First-principles data

formula	space group	system	measured	functional	calculated E_g [eV]
SrSbF₅	Pbcm, #57	-	-	HSE06	6.19
uzonite (tetraarsenic pentasulfide)	-	start: r²SCAN	-	GW (G0W0@r2SCAN)	2.96
Bi2InO4F	C2/m	-	-	HSE06	3.39
ordered Hg₀.₅Cd₀.₅O	C2/m, #12	-	-	HSE06	1.93
calcium metatantalate (CaTa₂O₆)	Pm3̄, #200	-	CaTa2O6 (phase not stated): band gap 4.0 eV	HSE06	4.02
Pt₂Se₃	R3̄m, #166	-	-	HSE06	0.00
Zn₂GaO₂N	Cmc2₁, #36	-	-	HSE06	2.42
copper(I) tetracyanoborate (CuBC₄N₄)	P4̄3m, #215	-	-	r²SCAN	3.47
Tl2CaSe2	Ibam	-	-	HSE06	1.65
Rb₂Zn₃S₄	Ibam, #72	-	-	HSE06	3.92
Cu₂ZnGeTe₃S	Cm, #8	-	-	HSE06	0.48
Ba2AgO3	Immm	-	-	HSE06	1.25